{"compound": "a free-standing (100) film of 6 cation layers cut from cubic (Fm-3m) HfO2", "system": "with 2 H2O taken up on each face per 25 Å² cell", "method": "HSE06 on r2SCAN+rVV10 geometries", "remark": "not checked against measurements; the lowest empty level may be a vacuum state; the film left that phase as it relaxed, and what it became depends on the search; sensitive to the arrangement of H; the k-mesh can miss a band edge", "χ (face with higher E_vac) [eV]": 1.84, "electron affinity (E_vac − EC), lower-E_vac surface [eV]": 0.57, "calculated bandgap (counting any surface states) [eV]": 5.54}
{"compound": "gaseous GaH2(NH2)", "system": "name: amidodihydridogallium", "method": "binary-encounter-Bethe (BEB) theory on G0W0 levels//ωB97X-D3(BJ)", "remark": "not checked against measurements", "electron kinetic energy at the ionisation cross-section peak (E_peak) [eV]": 76}